Simulation summary

With harmonic transition-state theory on RPBE//rev-vdW-DF2, we obtain for the loss of one H atom from adsorbed (CH3)2NNH2 to the Rh(111) surface, leaving CH3N(CH2)NH2* and H*, at a CO precoverage of 9.9 per nm² (periodic surface cell of 1.01 square nanometres) (remark: the layer rearranges into a higher form than its reference, and a lower one may exist; any barrier to entering the layer is left out; may be too fast, as any rise to the separated fragments isn't counted) a log10 of the reaction probability per collision from the gas (300 °C, if the layer doesn't block it) of -17.5.

Calculations on NH3(ad) → NH2(ad) + H(ad) on EtCp/Mo(110) (EtCp precoverage 2.3 × 10¹⁴ cm⁻²) (periodic surface cell of 1.75 square nanometres) with harmonic transition-state theory on r2SCAN+rVV10//rev-vdW-DF2 (remark: the same calculation in rev-vdW-DF2 missed its lab check on clean surfaces' barriers; any barrier to entering the layer is left out) yield a log10 of the reaction probability per collision from the gas (300 °C, if the layer doesn't block it) of -2.4.

Calculations on the reaction Al(C2H5)3* → Al(C2H5)2* + C2H5* on Al/Rh-terminated RhAl(110) precovered with 3.0 CH2CHCH2 per nm² (periodic surface cell of 1.01 square nanometres) with harmonic transition-state theory on rev-vdW-DF2 (remark: this method missed its lab check on clean surfaces' barriers; the barrier may be too high, as the path starts above the reactants' lowest state; no saddle was found on the path; may be too fast, as any rise to the separated fragments isn't counted) yield a log10 of the reaction probability per collision from the gas (300 °C, if the layer doesn't block it) of -2.3.

Calculations on the reaction Ni(CH2CHCH2)(Cp)* → Ni(Cp)* + CH2CHCH2* on Al/Ni-terminated NiAl(110) precovered with 10.7 H per nm² (periodic surface cell of 0.94 square nanometres) with harmonic transition-state theory on RPBE//rev-vdW-DF2 (remark: DFT didn't follow the whole path; may be too fast, as any rise to the separated fragments isn't counted) yield a log10 of the reaction probability per collision from the gas (300 °C, if the layer doesn't block it) of -16.0.

With harmonic transition-state theory on r2SCAN+rVV10//rev-vdW-DF2, we obtain for the reaction Ru(tmm)(CO)3* → Ru(CO)3* + tmm* on Ru(10-15) precovered with 8.9 CO per nm² (1.69 nm² cell, tmm: trimethylenemethane) (remark: the same calculation in rev-vdW-DF2 missed its lab check on clean surfaces' barriers; the saddle has no imaginary mode on a rigid slab; may be too fast, as any rise to the separated fragments isn't counted) a log10 of the reaction probability per collision from the gas (300 °C, if the layer doesn't block it) of 0.0.

With harmonic transition-state theory on optB88-vdW//rev-vdW-DF2, we obtain for the reaction SiH2Cl2* → SiH2Cl* + Cl* on Co/Si-terminated CoSi(100) precovered with 3.4 CH2CHCH2 per nm² (1.17 nm² cell) (remark: the same calculation in rev-vdW-DF2 missed its lab check on clean surfaces' barriers; the saddle has no imaginary mode on a rigid slab; the layer rearranges into a higher form than its reference, and a lower one may exist) a log10 of the reaction probability per collision from the gas (300 °C, if the layer doesn't block it) of -0.2.

Calculations on the reaction Cu(P(CH3)3)(Cp)* → Cu(Cp)* + P(CH3)3* on Al-terminated θ-CuAl2(001) precovered with 2.7 CH3CH(CH2)CH3 per nm² (1.83 nm² cell) with harmonic transition-state theory on r2SCAN+rVV10//rev-vdW-DF2 (remark: the same calculation in rev-vdW-DF2 missed its lab check on clean surfaces' barriers; the surface itself rearranges; the layer rearranges into a higher form than its reference, and a lower one may exist; the search may have missed a lower arrangement of the layer; may be too fast, as any rise to the separated fragments isn't counted) yield a log10 of the reaction probability per collision from the gas (300 °C, if the layer doesn't block it) of 0.0.

With harmonic transition-state theory on optB88-vdW//rev-vdW-DF2, we obtain for the reaction chd* → cyclo[CH2CHCHCHCHCH]* + H* on Ir(111) precovered with 1.9 hfac per nm² (1.61 nm² cell, chd: 1,3-cyclohexadiene, hfac: hexafluoroacetylacetonate) (remark: the same calculation in rev-vdW-DF2 missed its lab check on clean surfaces' barriers; any barrier to entering the layer is left out; may be too fast, as any rise to the separated fragments isn't counted) a log10 of the reaction probability per collision from the gas (300 °C, if the layer doesn't block it) of 0.0.

With harmonic transition-state theory on rev-vdW-DF2, we obtain for RuF5* → RuF4* + F* on Ru/Si-terminated RuSi(110) (CsCl-type) with 6.2 Cl per nm² already adsorbed (periodic surface cell of 0.97 square nanometres) (remark: this method missed its lab check on clean surfaces' barriers; the saddle has no imaginary mode on a rigid slab; the surface itself rearranges; the search may have missed a lower arrangement of the layer; may be too fast, as any rise to the separated fragments isn't counted) a log10 of the reaction probability per collision from the gas (300 °C, if the layer doesn't block it) of 0.0.

Calculations on Cl loss from MoCl5* to give MoCl4* and Cl* on the Si-terminated (110) facet of Mo3Si already carrying 17.7 Mo adatoms per nm² (periodic surface cell of 1.35 square nanometres) with harmonic transition-state theory on RPBE//rev-vdW-DF2 (remark: may be too fast, as any rise to the separated fragments isn't counted; a reactant or product has no intact minimum; further bonds break past the saddle) yield a log10 of the reaction probability per collision from the gas (300 °C) of 0.0.

Calculations on the reaction Si3H8* → SiH3SiHSiH3* + H* on Si-terminated tetragonal MoSi2(112) precovered with 2.4 (CH3)3CN per nm² (periodic surface cell of 1.65 square nanometres) with harmonic transition-state theory on RPBE//rev-vdW-DF2 (remark: the barrier may be too low, as DFT didn't follow the whole path) yield a log10 of the reaction probability per collision from the gas (300 °C, if the layer doesn't block it) of -17.0.

With harmonic transition-state theory on optB88-vdW//rev-vdW-DF2, we obtain for the reaction AlH3(N(CH3)3)* → AlH2(N(CH3)3)* + H* on Al-terminated Al3Ti(110) precovered with 6.4 I per nm² (1.4 nm² cell) (remark: the same calculation in rev-vdW-DF2 missed its lab check on clean surfaces' barriers; the layer has a lower arrangement that the search missed; any barrier to entering the layer is left out; may be too fast, as any rise to the separated fragments isn't counted) a log10 of the reaction probability per collision from the gas (300 °C, if the layer doesn't block it) of 0.0.